[r²SCAN] Si substituting for Co at the Σ3 (112)[1-10] symmetric tilt grain boundary in fluorite CoSi2, solute concentration per unit boundary area: 2.89 nm⁻² (remark: the solute changed the boundary's structure): shortest Si-Co distance = 2.27 Å, shortest Si-Si distance = 2.41 Å, Bader charge of the Si solute = -0.22 e, expansion normal to the boundary, relative to the clean one = 0.12 Å